Simulation summary

YScIn2N4 (R3m) / DFT-PBEsol / effective mass of electrons 0.38 m0
Sr2ZnH6 (P-3m1) / mBEEF / effective mass of electrons 0.39 m0
TiO3 (Cmcm) / r2SCAN+D3(BJ) (remark: doubtful) / effective mass of electrons 2.96 m0
monoclinic Li<sub>3</sub>PSSe<sub>3</sub> (#8) / TASK / effective mass of electrons 1.20 m0
tetragonal SiS<sub>2</sub>, under 3 GPa / MS1 / effective mass of electrons 0.48 m0
monoclinic Cd<sub>2</sub>Ge<sub>2</sub>PAs<sub>3</sub> (#5) / DFT (r2SCAN) / effective mass of electrons 0.03 m0
trigonal FeGe<sub>2</sub>C<sub>6</sub>P<sub>6</sub> (#162) / DFT (LDA) (remark: doubtful) / effective mass of electrons 0.43 m0
tetragonal Rb<sub>2</sub>TaSBr<sub>5</sub> (#107), lattice parameters set to Cs<sub>2</sub>TaSBr<sub>5</sub> values / hybrid DFT (HSE06) (remark: doubtful) / effective mass of electrons 1.54 m0